formula  method  remark  Ga share of the HOMO [%]  Zn share of the HOMO [%]  O share of the HOMO [%]
amorphous Ga_1Zn_2O_x  HSE06  a learned potential made the glass  1  18  81